r2SCAN meta-GGA gives tetragonal Eu2CuH6 in I4/mmm, tetragonal a shear modulus μ of 46 GPa and a tensile modulus of 112 GPa.
r2SCAN meta-GGA predicts that the (110) face of tetragonal Zr5Se4 in I4/m, tetragonal has an E_ads(H) from r2SCAN of -0.55 eV.
r²SCAN+U gives triclinic Lu24Cu23ScO72 in P-1, triclinic a volume per atom of 10.9 Å³ per atom.
HSE06 hybrid DFT gives tetragonal gadolinium vanadate in I41/amd, tetragonal a calculated direct band gap of 4.62 eV, a density of 5.48 g/cc and a signed distance to the hull of all other phases (positive above) of -209 meV atom⁻¹. When GdVO4 (I41/amd) is measured, the density is 5.47 g/cm³ (single crystal).
r2SCAN meta-GGA predicts that the (100) face of tetragonal Ba3SrTi4O12 in I4mm, tetragonal has an energy of adsorption Ead of H bound to an anion of 0.62 eV.
r2SCAN meta-GGA predicts that orthorhombic Zr2V2FeCo in Amm2, orthorhombic has a total magnetic moment per atom of 0.00 Bohr magnetons per atom.
r2SCAN meta-GGA gives tetragonal Mg2Rh5ZnB2 in P4/mbm, tetragonal an A({001})/A_total from the Wulff construction of 2.4 %.
r2SCAN meta-GGA gives the (001) surface of LaNiGa2 in Cmmm (no spin) a surface energy σ of 1.24 J m⁻².